r²SCAN+rVV10 gives Nb3In (space group Pm-3n) a N(E) within ~0.4 eV of EF of 1.240 states/eV per atom.
r2SCAN gives the point defect Al_Mo⁰ (8-fold site) in Al2Mo4WTa (space group R-3m, no. 166) (32-atom cell) a N(E) within ~0.4 eV of EF of 0.837 states/eV per atom.
LDA predicts that the point defect v_Mo⁰ (site 3 of 3) in RhMo5Nb6 (space group C2/m, no. 12) (24-atom cell) has a N(E) within ~0.4 eV of EF of 0.706 states/eV per atom.
r²SCAN+rVV10 predicts that the point defect v_Co⁰ (next to 4 Co and 8 Ni) in Cu2Ni3Co2 (space group I4mm, no. 107) (35-atom cell) has a N(E) within ~0.4 eV of EF of 0.813 states/eV per atom, a near-EF spin polarization of -63.79 %, a M_tot per cell of 26.82 Bohr magnetons and a maximum site-projected spin moment of 2.050 Bohr magnetons.